Simulation summary

At the r2SCAN+D3(BJ) level, WMoSSe3 (Pm, no. 6) shows a formation energy from the elements of -0.77 eV/atom.
According to r2SCAN+SOC, Pt7Sn3 (C2/m, no. 12) has a formation energy from the elements of -0.31 eV/atom.
At the DFT-r2SCAN level, MnNiFe6Co6 (Amm2, no. 38) shows a formation energy from the elements of -0.12 eV/atom.
According to BEEF-vdW, AgCuSn (I4/mmm, no. 139) (remark: doubtful: it includes the strain energy of another functional's geometry) has a formation energy from the elements of 0.11 eV/atom.
At the DFT-HSE06 level, Ti3GeC (Cmcm, no. 63) (remark: doubtful: it includes the strain energy of another functional's geometry) shows a formation energy from the elements of -0.89 eV/atom.
At the DFT-HSE06 level, ScCu2Al3 (P6/mmm, no. 191) shows a formation energy from the elements of -0.37 eV/atom.
According to DFT-PBEsol, LaNi4Si2 (I4/mcm, no. 140) has a formation energy from the elements of -0.64 eV/atom.
At the DFT (LDA) level, TaWMo3S10 (Cm, no. 8) (remark: doubtful: it includes the strain energy of another functional's geometry) shows a formation energy from the elements of -1.16 eV/atom.
At the SevenNet-l3i5 (machine-learned potential) level, Rb2TiF5 (Immm, no. 71) shows a formation energy from the elements of -3.16 eV/atom.
At the SevenNet-l3i5 (machine-learned potential) level, In5N2P3 (Cm, no. 8) shows a formation energy from the elements of -0.02 eV/atom.
According to PET-OMat-S (machine-learned potential), Ag4Al3 (I4/mmm, no. 139) has a formation energy from the elements of -0.06 eV/atom.
At the DFT-HSE06 level, a sheet of Ni2Al2Se5 (P-3m1) (1 layer) (remark: not the ground state; doubtful: it includes the strain energy of another functional's geometry) shows a formation energy from the elements of -0.59 eV/atom.